- beta-silicon nitride, hydrogen interstitial defect (H_{i}), charge -1, atom: N with 3 Si at 1.68 to 1.74 Å, 2.1 Å from the defect: HSE06 ΔSCF on r2SCAN geometries (remark: such values missed their lab check) core-level N 1s binding-energy shift (relative to the same site in the perfect crystal) -1.24 eV, core-level N 1s binding-energy shift (relative to the mean over N's sites in the perfect crystal) -1.13 eV
- TiN(001)/a-HfO2/TiN(001) (+5.2 O/nm²), N atom (bonded to 5 Ti at 2.08 to 2.13 Å; 3.2 Å from the defect's centre; in the electrode's outer plane) at Cl on O's site (2.3 Å into the amorphous HfO2 from the electrode's outer plane) in a stack: PBEsol ΔSCF on r2SCAN geometries (remark: atoms' shifts narrowly missed their lab check; one small model of the interface; the stack has a lower, rebuilt form) core-level N 1s binding-energy shift (relative to the same atom without the defect) 0.12 eV, initial-state part of the N 1s shift (relative to the same atom without the defect) 0.12 eV, final-state (screening) part of the N 1s shift (relative to the same atom without the defect) 0.00 eV
- dried non-crystalline SiO2 with strained, surface-exposed Si and free OH at an areal density of 1.4 nm⁻², N atom (bonded to 3 H, and to Si of the surface) of intact adsorbed NH3, adsorbed at a surface density of 0.69 × 10¹⁴ per cm²: HSE06 ΔSCF on r2SCAN+rVV10 geometries (remark: not checked against measurements; one small patch, and a learned potential made the glass; the surface is metastable, as it has a lower form) core-level N 1s binding-energy shift (relative to N bonded to 3 H in gaseous NH3) 2.94 eV
- HfO2(-111) (monoclinic, hydroxylated, 2.3 terminal OH nm⁻² + 2.3 bridging OH nm⁻²), N atom (in C9H24HfN3; bonded to 2 C and Hf) of the adsorbed product of the step O-H* + Hf(NEtMe)4 → O-Hf(NEtMe)3* + HNEtMe, adsorbed at a surface density of 0.76 × 10¹⁴ per cm²: PBEsol ΔSCF on r2SCAN+rVV10 geometries (remark: not checked against measurements; the product may have lower forms) core-level N 1s binding-energy shift (relative to N bonded to 2 C and Hf in gaseous Hf(NEtMe)4) -0.22 eV
- bare C54-phase TiSi2(001), N atom (bonded to O, and to 2 Si and Ti of the surface) of intact adsorbed NO, adsorbed at a surface density of 0.64 × 10¹⁴ per cm²: r2SCAN ΔSCF on r2SCAN+rVV10 geometries (remark: not checked against measurements; the thin slab distorts; the surface is metastable, as it has a lower form; at best metastable, as a reacted form is lower) core-level N 1s binding-energy shift (relative to N bonded to 3 H in gaseous NH3, after adding the adsorbate-free surface's work function) -3.10 eV, initial-state part of the N 1s shift (relative to N bonded to 3 H in gaseous NH3, after adding the adsorbate-free surface's work function) 2.19 eV, final-state (screening) part of the N 1s shift (relative to N bonded to 3 H in gaseous NH3, after adding the adsorbate-free surface's work function) -5.29 eV
- bare amorphous InGaZnO4, N atom (bonded to 2 H and C, and to Zn of the surface; donating an H bond to O) of intact adsorbed aniline, coverage 0.86 per nm²: HSE06 ΔSCF on r2SCAN+rVV10 geometries (remark: not checked against measurements; one small patch, and a learned potential made the glass) core-level N 1s binding-energy shift (relative to N bonded to 2 H and C in gaseous aniline) 1.26 eV
- Si(111), with one H on each top Si atom, N atom (in C9H24HfN3; bonded to 2 C and Hf; one of 3 alike) of the adsorbed product of the step Si-H* + Hf(NEtMe)4 → Si-Hf(NEtMe)3* + HNEtMe, coverage 0.87 per nm²: r2SCAN ΔSCF on r2SCAN+rVV10 geometries (remark: not checked against measurements; the product may have lower forms) core-level N 1s binding-energy shift (relative to N bonded to 2 C and Hf in gaseous Hf(NEtMe)4) 0.21 eV, initial-state part of the N 1s shift (relative to N bonded to 2 C and Hf in gaseous Hf(NEtMe)4) 1.39 eV, final-state (screening) part of the N 1s shift (relative to N bonded to 2 C and Hf in gaseous Hf(NEtMe)4) -1.18 eV
- Si3N4/Al0.25Ga0.75N system (polar Al0.25Ga0.75N orientations), N atom (bonded to 1 H at 1.02 Å, 1 Al at 1.92 Å and 2 Ga at 1.94 to 1.97 Å; 3.5 Å from the defect's centre; 0.8 Å into the Al0.25Ga0.75N from the interface at the N face (000-1) of Al0.25Ga0.75N) at an N vacancy (charge +3; 2.3 Å into the amorphous Si3N4 from the interface at the N face (000-1) of Al0.25Ga0.75N) in a stack: PBEsol ΔSCF on HSE06 geometries (remark: atoms' shifts narrowly missed their lab check; one small model of the interface; includes a wider rearrangement of the stack) core-level N 1s binding-energy shift (relative to the mean line inside the Al0.25Ga0.75N without the defect) 1.59 eV, initial-state part of the N 1s shift (relative to the mean line inside the Al0.25Ga0.75N without the defect) 1.00 eV, final-state (screening) part of the N 1s shift (relative to the mean line inside the Al0.25Ga0.75N without the defect) 0.59 eV
- bare α-Al2O3 (0001) substrate, N atom (bonded to 2 C and Zr, and to Al of the surface; one of 3 alike) of intact adsorbed Zr(NEtMe)4, adsorbed at a surface density of 0.73 × 10¹⁴ per cm²: PBEsol ΔSCF on r2SCAN+rVV10 geometries (remark: not checked against measurements) core-level N 1s binding-energy shift (relative to N bonded to 2 C and Zr in gaseous Zr(NEtMe)4) 0.78 eV
- Si2N2O (disilicon dinitride oxide) in Cmc2_1, no. 36, boron dopant on a silicon site (B_{Si}), charge -1, atom: N with 1 B at 1.61 Å and 2 Si at 1.71 Å, 1.6 Å from the defect: r2SCAN ΔSCF (remark: such values missed their lab check) core-level N 1s binding-energy shift (relative to the perfect crystal) -1.30 eV, initial-state part of the N 1s shift (relative to the perfect crystal) -1.21 eV, final-state (screening) part of the N 1s shift (relative to the perfect crystal) -0.09 eV
- bare Mo(110) surface, N atom (in NH; bonded to H, and to 3 Mo of the surface) of the adsorbed product of the step NH2* → NH* + H* (earlier: NH2 is adsorbed alone), adsorbed at a surface density of 0.89 × 10¹⁴ per cm²: RPBE ΔSCF on r2SCAN+rVV10 geometries (remark: not checked against measurements; the product may have lower forms) core-level N 1s binding-energy shift (relative to N bonded to 3 H in gaseous NH3, after adding the adsorbate-free surface's work function) -3.75 eV
- Ru(0001)-(2×2) with 0.25 ML of O in hcp sites, N atom (bonded to H and 2 C) of intact adsorbed imidazole, adsorbed at a surface density of 0.99 × 10¹⁴ per cm²: r2SCAN ΔSCF on r2SCAN+rVV10 geometries (remark: not checked against measurements; the hole is probably overscreened in this small cell) core-level N 1s binding-energy shift (relative to N bonded to H and 2 C in gaseous imidazole, after adding the adsorbate-free surface's work function) -0.25 eV, final-state (screening) part of the N 1s shift (relative to N bonded to H and 2 C in gaseous imidazole, after adding the adsorbate-free surface's work function) -2.17 eV
- pristine GaN(10-10), N atom (in C2H6N; bonded to 2 C, and to 2 Ga of the surface) of the adsorbed product of the step Hf(NMe2)4 → Hf(NMe2)3* + NMe2*, adsorbed at a surface density of 1.01 × 10¹⁴ per cm²: HSE06 ΔSCF on r2SCAN+rVV10 geometries (remark: not checked against measurements; the product may have lower forms) core-level N 1s binding-energy shift (relative to N bonded to 2 C and Hf in gaseous Hf(NMe2)4) 0.33 eV
- monoclinic gallium oxide, nitrogen dopant on an oxygen site next to a vacancy on the oxygen sublattice (N_{O}–V_{O}), charge +1, on the Ga site with 4 O at 1.84 to 1.87 Å, the O site with 4 Ga at 1.87 to 2.08 Å and the O site with 4 Ga at 1.87 to 2.08 Å, atom: N with 4 Ga at 1.89 to 2.02 Å, part of the defect: r2SCAN ΔSCF (remark: such values missed their lab check) core-level N 1s binding-energy shift (relative to N on O's site at charge -1) 1.21 eV, initial-state part of the N 1s shift (relative to N on O's site at charge -1) 1.31 eV, final-state (screening) part of the N 1s shift (relative to N on O's site at charge -1) -0.10 eV
- AlN (aluminum nitride), carbon dopant on a nitrogen site (C_{N}), charge -1, atom: N with 4 Al at 1.87 to 1.92 Å, 3.1 Å from the defect: HSE06 ΔSCF on r2SCAN geometries (remark: such values missed their lab check) core-level N 1s binding-energy shift (relative to the perfect crystal) -0.63 eV
- Si3N4 on the polar faces of GaN, N atom (bonded to 3 Si at 1.72 to 1.76 Å; 1.5 Å into the amorphous Si3N4 from the interface at the N face (000-1) of GaN) in a stack: HSE06 ΔSCF (remark: atoms' shifts narrowly missed their lab check; one small model of the interface; includes this model's interface dipole) core-level N 1s binding-energy shift (relative to the mean line inside the GaN) 0.15 eV
- h-BN in P63/mmc, Mg on B's site, at the measured lattice, charge -1, atom: N with 3 B at 1.47 Å and 1 Mg at 2.23 Å, 2.2 Å from the defect: PBEsol ΔSCF on r2SCAN geometries (remark: such values missed their lab check) core-level N 1s binding-energy shift (relative to the perfect crystal) 0.28 eV
- bare Rh(111) surface, N atom (in C6H18N3Si; bonded to 2 C and Si) of reacted SiH(NMe2)3 (split into C6H18N3Si (on Rh) and H (on Rh)), adsorbed at a surface density of 1.01 × 10¹⁴ per cm²: RPBE ΔSCF on r2SCAN+rVV10 geometries (remark: not checked against measurements; other products may be lower; the hole is probably overscreened in this small cell) core-level N 1s binding-energy shift (relative to N bonded to 2 C and Si in gaseous SiH(NMe2)3, after adding the adsorbate-free surface's work function) -0.37 eV